Crystal & System & Method & Remark & E_a(from adsorbed state, 250 °C) in the Arrhenius rate law [eV] & log10 of the prefactor of the reaction from the adsorbed state in s⁻¹ at 250 °C & Common logarithm of the forward reaction rate coefficient (per second, from the adsorbed state) at 250 °C & log10 of the backward rate constant (s⁻¹) at 250 °C & log10 of forward reaction events per site per second at 250 °C, disregarding the reverse reaction \\
\hline
SiOCH model surface of methylated a-SiO₂ (2.8 Si-CH₃/nm², 1.4 OH/nm²) & reaction C-H* + RuO4 → C-(RuO4·H)* at a full inhibitor layer of methanesulfonic acid (bound by MeSO3H + OH* → CH3SO3* + H2O; 0.7 per nm²), supercell area 1.45 nm², p_gas = 10 Pa & transition-state theory on r²SCAN+rVV10 & not checked against measurements; one patch of a glass that a learned potential made; the slab may have a lower form; with estimated vibrations & 1.17 & 11.7 & 0.4 & -0.2 & -7.2 \\